According to PBEsol on HSE06 geometries, Tc on Hf's site in monoclinic HfO2 (P21/c) (charge +1, spin 1, about C1 symmetry, nucleus: Tc with 7 O at 1.93 to 2.15 Å, part of the defect and with the most spin) has a net spin on the atom (in its Voronoi cell) of 1.452 electrons.

At the HSE06 hybrid DFT level, a complex of a substitutional F impurity at the O site and a substitutional Ca impurity at the Zr site (F_O–Ca_Zr) in monoclinic ZrO2 (charge 0, spin 1/2, on the O site with 3 Zr at a mean 2.09 Å, about C1 symmetry, nucleus: Ca with 1 F at 2.23 Å and 6 O at 2.26 to 2.40 Å, part of the defect, 2.36 Å from the atom with the most spin) (remark: this charge is never the stable one) shows a net spin on the atom (in its Voronoi cell) of 0.015 electrons, a net s spin on the atom (in its PAW sphere) of 0.004 electrons, a net p spin on the atom (in its PAW sphere) of 0.004 electrons and a net d spin on the atom (in its PAW sphere) of 0.006 electrons.